When electrons in Ag2Al2TeS3 [C2] is calculated with r2SCAN+SOC, the S (600 K, doping 1e+18 cm⁻³) is -398 μV/K, the S (600 K, doping 1e+19 cm⁻³) is -209 μV/K and the S (600 K, doping 1e+20 cm⁻³) is -70 μV/K.

When electrons in SnICl [Pnma] is calculated with HSE06+SOC, the highest power factor normalised by the relaxation time at 300 K is 10 ×10¹⁰ W/(m K² s), the highest power factor normalised by the relaxation time at 600 K is 27 ×10¹⁰ W/(m K² s) and the highest power factor normalised by the relaxation time at 900 K is 42 ×10¹⁰ W/(m K² s).

We ran r2SCAN on PdPt4S8 [R-3m] (at 600 K) and found that its median velocity of phonons carrying heat along the worst-conducting direction is 1.5 km/s and its median phonon lifetime (heat-carrying modes, minimum-κ direction) is 4.0 ps.

When Hg2OI [C2/c] is calculated with r2SCAN+rVV10 (remark: without LO-TO splitting), the ω_max(Γ) is 514 cm⁻¹.